Calculated properties

A neutral missing antimony atom in Ti6VSb2 (titanium vanadium antimonide) (space group P-62m) (27-atom simulation cell, with respect to the elemental phases) was studied in PBEsol, where its formation enthalpy equals 3.6 eV.
Within HSE06, the (110) surface plane of Fe-Ni-Cu compound Fe2Ni3Cu (space group P4/mmm) (5.3-Å-thick slab) is found to have a magnetization M of 1.5 Bohr magnetons per atom.
the V-Cr compound VCr5 (space group Cmmm) was studied in LDA, where its calculated electronic band gap equals 0.0 eV.
Within HSE06, tin at the antimony position in Sc2Ti2BiSb (scandium titanium bismuth antimonide) (space group I4mm) (1/5 substitution) is found to have an average DOS within approximately ±0.4 eV of the Fermi level of 0.861 states/eV per atom.
ZrTi2Sn2S10 (space group P3m1) was studied in optB88-vdW, where its calculated largest gap near E_F equals 0.432 eV and its calculated occupied-unoccupied gap equals 0.432 eV.
Within PBEsol, Mo2Ge3 (molybdenum germanide) (space group C2/m) is found to have a softest optical mode frequency at q = 0 (negative if unstable) of 78.80 1/cm.
Within r2SCAN, the (001) surface plane of RbBeF3 (rubidium beryllium fluoride) (space group P212121) (6.3-Å-thick slab) is found to have a calculated E_g (direct) of 7.400 eV.
A (101)-cut slab of Zr-Ti-Ag compound ZrTiAg (slab thickness of about 10 Å) was studied in HSE06, where its calculated electronic band gap equals 0.0 eV.
Within mBEEF, the (110) surface plane of Y-Rh-Pd compound Y2RhPd (space group Fm-3m) (7.3-Å-thick slab) is found to have a workfunction of 3.5 eV.
Within PET-OMAD-S (machine-learned potential), the (10-11) surface plane of Sc-Hf-Al compound Sc4HfAl2 (space group R-3m) (8.2-Å-thick slab) is found to have a surface energy per unit area of 1.5 J m⁻².
Neutral antisite hafnium on the gallium sublattice (next to 8 Ga and 4 Zr) in Hf-Zr-Ga compound HfZrGa6 (space group P4/mmm) (32-atom simulation cell, with respect to the elemental phases) was studied in HSE06 (remark: doubtful: it includes the strain energy of another functional's geometry), where its formation enthalpy equals 0.1 eV.
Boron at the carbon position in RbCuC2 (rubidium copper carbide) (space group P42/mmc) (1/16 substitution) was studied in r²SCAN+rVV10 (remark: doubtful: the cell isn't fully relaxed), where its substitutional energy equals 2.2 eV.